Simulation summary

At the rev-vdW-DF2//r2SCAN+rVV10 level, the ligand transfer F* + B(CH3)3 → CH3* + BF(CH3)2, which hands CH3 to a top Si atom (originally bonded to 3 O and 1 F) on amorphous-phase SiO₂, θ(F) = 4.1 nm⁻² (1.45 nm² supercell) (remark: not checked against measurements; one patch of a glass that a learned potential made; the surface is metastable, as it has a lower form) shows an initial-state adsorption energy E_ads (negative values indicate binding) of -0.39 eV, an overall reaction energy, separated reactants to separated products of -0.24 eV, a ΔE_rxn (separated reactants → adsorbed products, before desorption) of -0.56 eV and an energy of the desorbed gaseous product relative to its adsorbed state of 0.32 eV.
At the HSE06-D3(BJ)//r2SCAN+rVV10 level, the reaction SnCl2(g) + H* → SnHCl2* (insertion in a surface bond) at a surface Ge atom on H-passivated Ge(111) (1.25 nm² supercell) (remark: not checked against measurements) shows a binding energy before reaction (negative if bound) of -0.72 eV and a reaction energy relative to the separated reactants of -0.89 eV.